First-principles data

formula & case & method & remark & NQCC C_Q for ¹⁷O [MHz] \\
\hline
a-InGaZnO$_4$ at a low density of 4.75 g/cm³ & O atom (bonded to 1 Ga and 2 Zn; 3.95 Å from the defect) at an O vacancy (charge +2; the missing O was bonded to 1 In and 2 Ga; nearest metals In at 2.0 Å, Ga at 2.7 Å, Ga at 3.0 Å, Ga at 3.2 Å and Ga at 3.7 Å) & LAK on r2SCAN geometries & such values missed their lab check; a learned potential made the glass; includes a lasting rearrangement of the glass & 3.61 \\